First-principles data

Formula; Case; Theory; Remark; Quadrupole coupling C_Q of ⁶⁷Zn [MHz]; Field-gradient asymmetry η
low-density a-InGaZnO4 (ρ = 4.75 g/cm³); "Zn atom (bonded to 3 O and 1 H; to 4 O without the defect; 1.63 Å from the defect) at an O vacancy holding one H (charge -1; as H on metal; the missing O was bonded to 1 In, 1 Ga and 1 Zn; nearest metals Zn at 1.6 Å, Ga at 2.0 Å, In at 2.5 Å, Ga at 3.2 Å and Zn at 3.7 Å)"; DFT-r2SCAN; "such values missed their lab check; a learned potential made the glass; metals trap two of the electrons, and in HSE06 such forms are almost never as stable as charge +1"; -19.7; 0.55